the reaction N2H4* + Br* → NH2NH* + HBr* on Mo/N-terminated β-Mo2N(001) was studied in optB88-vdW//rev-vdW-DF2 (remark: not checked against measurements), where its reaction energy (each species adsorbed separately) equals 1.53 eV.

Within PW6B95-D3(BJ)//ωB97X-D3(BJ), the reactant complex (RC) of the protolysis Ti(OH)$_2$Cl$_2$(g) + H$_2$O(g) → Ti(OH)$_3$Cl(g) + HCl(g) (in the singlet electronic state) (remark: not checked against measurements) is found to have an enthalpy at 298 K relative to the separated reactants of -37.0 kJ/mol.

Within r²SCAN+rVV10, the band of the C-H stretch of CH bonded to two C and Hf (5 modes per cell) at the reacting site after the step O-Hf(C5H5)(NMe2)(OH)* + H2O → O-Hf(C5H5)(OH)2* + HNMe2 (earlier: HfCp(NMe2)3 binds at O-H and loses NMe2 as HNMe2, then H2O replaces the grafted group's NMe2 with OH, releasing HNMe2) on (101) surface of α-cristobalite SiO$_2$ with 4.9 Q³ silanols/nm² (simulation cell of 1.6 nm²) (remark: such values missed their lab check in r2SCAN+rVV10; the product may have lower forms) is found to have a harmonic wavenumber (intensity-weighted mean) of 3213 cm-1, an anharmonic wavenumber (Morse estimate) of 3089 cm-1 and a harmonic wavenumber with D in place of H of 2382 cm-1.

Cl interstitial in 2:1:1 (In:Ga:Zn) amorphous In-Ga-Zn oxide was studied in HISS (remark: a learned potential made the glass; not checked against measurements; a lower hop is often missed; one hop doesn't show how mobile it is; the sites that gave a value needn't be typical), where its standard deviation over sites of the lowest single-hop barrier (charge -1, Cl moves to another place) equals 0.57 eV.

Within PBEsol on r²SCAN geometries, a platinum substitutional on silicon (PtSi) in rhodium monosilicide (RhSi) (Pnma) (rich limits from the elemental reference phases or the onset of spontaneous vacancy formation, neglecting secondary compound phases) (remark: not checked against measurements) is found to have a solution energy (Rh-rich, Pt from bulk Pt) of 1.40 eV and a solution energy (Si-rich, Pt from bulk Pt) of 3.17 eV.

Within optB88-vdW//rev-vdW-DF2, the reaction SiCH3* → CH3* + Si* on Si-terminated HfSi(210) (axes b < c < a) (remark: the same calculation in rev-vdW-DF2 missed its lab check) is found to have an activation barrier from the adsorbed reactant of 0.68 eV.

Within detailed balance with unit sticking on r²SCAN+rVV10//rev-vdW-DF2, Al(CH$_3$)ClF adsorbed on the ZrAl$_3$(110) surface, D0₂₃ structure, Al-terminated (remark: the same calculation in rev-vdW-DF2 missed its lab check on binding energies) is found to have a log10 of the desorption rate constant in s⁻¹ (200 °C) of -5.1, a log10 of the desorption rate constant in s⁻¹ (300 °C) of -1.2 and a log10 of the desorption rate constant in s⁻¹ (400 °C) of 1.5.

An O atom (bonded to 2 Ga and 1 Zn; 3.62 Å from the defect) at an O vacancy (charge 0; the missing O was bonded to 3 Ga; nearest metals Ga at 1.6 Å, Ga at 1.7 Å, Ga at 2.4 Å, Zn at 3.0 Å and Zn at 3.4 Å) in gallium zinc oxide (amorphous, 1 Ga per 1 Zn) was studied in HSE06 on r²SCAN geometries (remark: such values missed their lab check; a learned potential made the glass), where its quadrupole coupling C_Q of ¹⁷O equals -3.40 MHz.

Within r²SCAN, Ca at the Σ5 (001) twist boundary in body-centred cubic Mo (solute on the Mo site 1.7 Å away from the interface plane, boundary area of 0.99 nm² per solute atom) (remark: this method missed its lab check) is found to have a segregation energy from a substitutional site in bulk Mo (negative if bound) of -0.95 eV.

A tungsten substitutional on magnesium (WMg) in MgZn$_3$Se$_4$ (P-43m) (ordered structure, atoms exchanged with the bulk elements) was studied in rev-vdW-DF2 with HSE06 band edges (remark: not checked against measurements), where its formation energy with Fermi level in mid gap equals 5.09 eV and its most stable charge with Fermi level in mid gap equals 2 e.

A vacant tungsten site adjacent to a hydrogen interstitial defect (Va$_{\mathrm{W}}$–H$_{\mathrm{i}}$) in 2H-tungsten(IV) sulfide (P6$_3$/mmc) (2H polytype, at the measured lattice, charge -1, Cs symmetry, local vibrational mode: the highest of 3, mainly a stretch of S-H) was studied in GGA-PBEsol (remark: the ground state's spin is unsure), where its harmonic wavenumber equals 2404 cm-1.

Within HSE, a divacancy (V2) (VGe–VGe) in germanium (Ge) (total magnetic moment 1 μB for q = -1 and 2 μB for q = -2) (remark: the spin is unsure; a lower electronic state was found; less sure for a partly filled level; depends on the cell's size; such values missed their lab check) is found to have an emission width at 0 K (electron capture at charge -1) of 0.04 eV and an emission width at 0 K (hole capture at charge -2) of 0.03 eV.